{"compound": "orthorhombic ordered Mg0.5Cd0.5Te", "space_group": "Pmn21, No. 31", "system": "point defect Mg_Cd (q = 0), 32-atom cell, chemical potentials of the pure elements", "method": "PET-OMat-S (machine-learned potential)", "energy of formation [eV]": -0.8}
{"compound": "monoclinic Ca2MnSnSe4", "space_group": "P2/m, No. 10", "system": "point defect Va_Se (q = 0) (next to 3 Ca, 1 Mn and 2 Sn), 32-atom cell, chemical potentials of the pure elements", "method": "PBEsol", "energy of formation [eV]": 3.0}
{"compound": "hexagonal Zr6RhAl2", "space_group": "P-62m, No. 189", "system": "point defect Zr_Al (q = 0), 27-atom cell, chemical potentials of the pure elements", "method": "r2SCAN", "energy of formation [eV]": 1.4}
{"compound": "MgCd7Se6Te2", "space_group": "C2", "system": "neutral Li interstitial, 32-atom cell, from the pure elements", "method": "HSE06", "remark": "doubtful: it includes the strain energy of another functional's geometry", "energy of formation [eV]": 0.1}
{"compound": "triclinic GaSeS", "space_group": "P1, No. 1", "system": "point defect Va_Ga (q = 0) (next to 2 S and 2 Se), 36-atom cell, chemical potentials of the pure elements", "method": "PET-MAD-S 1.6+D3(BJ) (machine-learned potential)", "energy of formation [eV]": 2.8}
{"compound": "cubic AuInCr4S8", "space_group": "F-43m, No. 216", "system": "point defect Va_S (q = 0) (next to 3 Cr and 1 In), 28-atom cell, chemical potentials of the pure elements", "method": "PBEsol", "energy of formation [eV]": 2.4}
{"compound": "MnAsS4", "system": "point defect As_S (q = 0) (next to 1 As and 2 Mn) in a sheet, 36-atom cell, chemical potentials of the pure elements", "method": "r2SCAN", "energy of formation [eV]": 1.2}
{"compound": "tetragonal YW4O12", "space_group": "I4/mmm, No. 139", "system": "point defect Y_i (q = 0), 34-atom cell, chemical potentials of the pure elements", "method": "PBEsol", "remark": "doubtful", "energy of formation [eV]": -3.5}
{"compound": "hexagonal PdAg", "space_group": "P-6m2, No. 187", "system": "point defect N_i (q = 0), in the palladium-rich limit, using a cell of 36 atoms", "method": "TM", "remark": "doubtful: it includes the strain energy of another functional's geometry", "energy of formation [eV]": 1.8}
{"compound": "monoclinic Mg2Cd5ZnS8", "space_group": "Cm, No. 8", "system": "point defect Va_S (q = 0) (site 6 of 8), 32-atom cell, chemical potentials of the pure elements", "method": "r2SCAN", "energy of formation [eV]": 3.6}
{"compound": "trigonal Zr2NiAu3Al2", "space_group": "P3m1, No. 156", "system": "point defect Va_Zr (q = 0) (next to 6 Al, 7 Au and 1 Ni), 32-atom cell, chemical potentials of the pure elements", "method": "SevenNet-0 (machine-learned potential)", "energy of formation [eV]": 1.9}
{"compound": "monoclinic MnSe2O5", "space_group": "C2/c, No. 15", "system": "point defect Va_Mn (q = 0), 32-atom cell, chemical potentials of the pure elements", "method": "PBEsol", "remark": "doubtful: two programs disagree under PBEsol", "energy of formation [eV]": 1.8}